DFT results

Task: estimate the HSE06 on r²SCAN geometries result for an O atom (bonded to 3 In and 1 Ga; 2.08 Å from the defect) at an O vacancy holding two H (charge +2; as one H on metal and a hydroxyl; the missing O was bonded to 1 In and 2 Ga; nearest metals Ga at 2.0 Å, Ga at 2.1 Å, In at 2.4 Å, In at 3.0 Å and Ga at 3.7 Å) in amorphous In-Ga oxide (In:Ga = 2:1) (remark: such values missed their lab check; a learned potential made the glass).
Answer: electric quadrupole coupling constant C_Q of the O-17 nucleus -2.49 MHz

Task: estimate the HSE06 on r²SCAN geometries result for an O atom (bonded to 1 In and 2 Ga; 3.08 Å from the defect) at an O vacancy holding one H (charge +1; as H on metal; the missing O was bonded to 2 In and 2 Ga; nearest metals Ga at 1.9 Å, In at 2.1 Å, In at 2.3 Å, Ga at 2.5 Å and Ga at 3.7 Å) in amorphous In-Ga oxide (In:Ga = 1:2) (remark: such values missed their lab check; a learned potential made the glass; the structure isn't a minimum in HSE06).
Answer: electric quadrupole coupling constant C_Q of the O-17 nucleus 3.99 MHz

Q: What does LAK on r²SCAN geometries give for an O atom (bonded to 2 In and 1 Ga; 2.89 Å from the defect) at an O vacancy with one H 2.4 Å away (charge -1; as H on metal; the missing O was bonded to 1 In, 1 Ga and 2 Zn; the metals nearest to the vacant site are Zn at 1.5 Å, Zn at 1.6 Å, In at 2.0 Å, Ga at 3.0 Å and Ga at 3.6 Å) in amorphous indium gallium zinc oxide with an atomic ratio of In:Ga:Zn = 1:1:2 (remark: such values missed their lab check; a learned potential made the glass; it may ionize in a larger cell; metals trap two of the electrons, and in HSE06 such forms are almost never as stable as charge +1; includes a lasting rearrangement of the glass; the sign means little, as η is near 1)?
A: The electric quadrupole coupling constant C_Q of the O-17 nucleus is -4.00 MHz.

Task: estimate the r2SCAN meta-GGA result for an O atom (bonded to 3 In; 3.14 Å from the defect) at interstitial H (charge -1; as a hydroxyl; nearest metals Zn at 2.4 Å, In at 2.6 Å, In at 2.9 Å, In at 3.0 Å and In at 3.0 Å) in amorphous In-Zn oxide (In:Zn = 5:1) (remark: such values missed their lab check; a learned potential made the glass; the structure isn't a minimum in HSE06; it may ionize in a larger cell; metals trap two of the electrons, and in HSE06 such forms are almost never as stable as charge +1; includes a lasting rearrangement of the glass).
Answer: electric quadrupole coupling constant C_Q of the O-17 nucleus 5.22 MHz and quadrupolar asymmetry 0.21

Task: estimate the HSE06 on r²SCAN geometries result for an O atom (bonded to 1 In, 1 Ga and 2 Zn; 3.61 Å from the defect) at an O vacancy holding one H (charge -1; as H on metal; the missing O was bonded to 2 In, 1 Ga and 1 Zn; nearest metals In at 1.7 Å, Ga at 1.8 Å, Zn at 2.3 Å, In at 2.5 Å and Zn at 3.8 Å) in amorphous indium gallium zinc oxide with an atomic ratio of In:Ga:Zn = 4:1:1 (remark: such values missed their lab check; a learned potential made the glass; metals trap two of the electrons, and in HSE06 such forms are almost never as stable as charge +1).
Answer: electric quadrupole coupling constant C_Q of the O-17 nucleus -3.22 MHz

Q: What does r2SCAN meta-GGA give for an O atom (bonded to 3 Ga; 2.83 Å from the defect) at an O vacancy (charge +2; the missing O was bonded to 3 Ga; nearest metals Ga at 1.8 Å, Ga at 1.9 Å, Ga at 3.3 Å, Ga at 3.5 Å and Ga at 3.6 Å) in amorphous oxide of In and Ga in the atomic ratio 1:5 (remark: such values missed their lab check; a learned potential made the glass; includes a lasting rearrangement of the glass)?
A: The electric quadrupole coupling constant C_Q of the O-17 nucleus is 4.74 MHz and the quadrupolar asymmetry is 0.57.

Task: estimate the HSE06 on r²SCAN geometries result for an O atom (neighbours Ga at 1.91 Å (which has 4 O), Ga at 1.92 Å (4 O), Ga at 1.98 Å (4 O); 2.19 Å from the defect) at an O vacancy (charge +2; the missing O was bonded to 3 Ga; nearest metals Ga at 1.8 Å, Ga at 1.8 Å, Ga at 2.3 Å, Zn at 3.3 Å and Zn at 3.4 Å) in amorphous oxide of Ga and Zn in the atomic ratio 1:1 (remark: such values missed their lab check; a learned potential made the glass; includes a lasting rearrangement of the glass).
Answer: electric quadrupole coupling constant C_Q of the O-17 nucleus 6.26 MHz and quadrupolar asymmetry 0.47

Q: What does r2SCAN meta-GGA give for an O atom (bonded to 1 Ga and 2 Zn; 3.17 Å from the defect) at an O vacancy with one H 3.9 Å away (charge -1; as H on metal; the missing O was bonded to 4 Zn; the metals nearest to the vacant site are Zn at 1.6 Å, Zn at 1.8 Å, Zn at 1.9 Å, Zn at 2.1 Å and Zn at 2.9 Å) in amorphous Ga-Zn oxide (Ga:Zn = 1:2) (remark: such values missed their lab check; a learned potential made the glass; it may ionize in a larger cell; metals trap two of the electrons, and in HSE06 such forms are almost never as stable as charge +1)?
A: The electric quadrupole coupling constant C_Q of the O-17 nucleus is 3.17 MHz and the quadrupolar asymmetry is 0.57.

Task: estimate the r2SCAN meta-GGA result for an O atom (bonded to 4 In; 3.43 Å from the defect) at interstitial H (charge +1; as a hydroxyl; nearest metals Zn at 2.3 Å, In at 2.6 Å, In at 2.7 Å, In at 2.8 Å and In at 3.0 Å) in amorphous oxide of In and Zn in the atomic ratio 2:1 (remark: such values missed their lab check; a learned potential made the glass; the sign means little, as η is near 1).
Answer: electric quadrupole coupling constant C_Q of the O-17 nucleus 1.04 MHz and quadrupolar asymmetry 0.99

Q: What does r2SCAN meta-GGA give for an O atom (bonded to 2 Ga and 1 Zn; 3.55 Å from the defect) at an O vacancy (charge +2; the missing O was bonded to 2 Ga and 1 Zn; nearest metals Ga at 1.9 Å, Ga at 2.1 Å, Zn at 2.5 Å, Ga at 3.4 Å and Ga at 3.5 Å) in amorphous Ga-Zn oxide (Ga:Zn = 2:1) (remark: such values missed their lab check; a learned potential made the glass; the sign means little, as η is near 1)?
A: The electric quadrupole coupling constant C_Q of the O-17 nucleus is -3.19 MHz and the quadrupolar asymmetry is 0.93.

Q: What does r2SCAN meta-GGA give for an O atom (bonded to 1 In and 2 Ga at 1.86 to 2.11 Å) in amorphous indium gallium zinc oxide with an atomic ratio of In:Ga:Zn = 1:4:1 (defect-free, quenched sample 7) (remark: such values missed their lab check; a learned potential made the glass)?
A: The electric quadrupole coupling constant C_Q of the O-17 nucleus is 5.59 MHz and the quadrupolar asymmetry is 0.24.

Task: estimate the HSE06 on r²SCAN geometries result for an O atom (bonded to 1 In, 1 Ga and 2 Zn; 3.71 Å from the defect) at interstitial H (charge -1; as H on metal; nearest metals In at 1.9 Å, In at 2.5 Å, In at 2.5 Å, Zn at 2.5 Å and Ga at 2.7 Å) in amorphous indium gallium zinc oxide with an atomic ratio of In:Ga:Zn = 2:1:3 (remark: such values missed their lab check; a learned potential made the glass; usually not the lowest form at this charge).
Answer: electric quadrupole coupling constant C_Q of the O-17 nucleus 1.77 MHz

Q: What does HSE06 on r²SCAN geometries give for an O atom (bonded to 1 In, 1 Ga and 1 Zn; 3.85 Å from the defect) at interstitial H (charge -1; as a hydroxyl; nearest metals Zn at 2.5 Å, In at 2.5 Å, Zn at 2.5 Å, In at 2.6 Å and Zn at 2.6 Å) in amorphous InGaZnO4 quenched at 3 K/ps (remark: such values missed their lab check; a learned potential made the glass; it may ionize in a larger cell; metals trap two of the electrons, and in HSE06 such forms are almost never as stable as charge +1; includes a lasting rearrangement of the glass)?
A: The electric quadrupole coupling constant C_Q of the O-17 nucleus is 5.62 MHz.

Q: What does r2SCAN meta-GGA give for an O atom (bonded to 2 In and 2 Zn; 2.75 Å from the defect) at interstitial H (charge -1; as H on metal; nearest metals Zn at 1.8 Å, In at 1.9 Å, In at 2.9 Å, In at 3.3 Å and In at 3.4 Å) in amorphous In-Ga-Zn oxide (In:Ga:Zn = 10:1:1) (remark: such values missed their lab check; a learned potential made the glass; the structure isn't a minimum in HSE06; usually not the lowest form at this charge)?
A: The electric quadrupole coupling constant C_Q of the O-17 nucleus is 2.57 MHz and the quadrupolar asymmetry is 0.82.

Q: What does LAK on r²SCAN geometries give for an O atom (bonded to 3 Ga and 1 Zn; 3.02 Å from the defect) at interstitial H (charge -1; as a hydroxyl; nearest metals Ga at 2.4 Å, Zn at 2.5 Å, Zn at 2.5 Å, Ga at 2.6 Å and Ga at 2.7 Å) in amorphous oxide of Ga and Zn in the atomic ratio 5:1 (remark: such values missed their lab check; a learned potential made the glass; metals trap two of the electrons; includes a lasting rearrangement of the glass)?
A: The electric quadrupole coupling constant C_Q of the O-17 nucleus is -2.96 MHz.

Q: What does LAK on r²SCAN geometries give for an O atom (bonded to 1 Ga and 2 Zn; 2.75 Å from the defect) at an O vacancy holding one H (charge -1; as H on metal; the missing O was bonded to 4 Zn; nearest metals Zn at 1.6 Å, Zn at 1.7 Å, Zn at 1.7 Å, Zn at 2.2 Å and Zn at 3.5 Å) in amorphous oxide of Ga and Zn in the atomic ratio 1:5 (remark: such values missed their lab check; a learned potential made the glass; metals trap two of the electrons, and in HSE06 such forms are almost never as stable as charge +1; the sign means little, as η is near 1)?
A: The electric quadrupole coupling constant C_Q of the O-17 nucleus is -4.55 MHz.